{"formula": "SnPbZrTiO6", "sg": "Pmm2, #25", "xc": "LDA", "remark": "doubtful: it includes the strain energy of another functional's geometry", "ΔH_mix relative to Pb2ZrTiO6 (P4mm) and Sn2ZrTiO6 (P4mm) [meV atom⁻¹]": -0.267}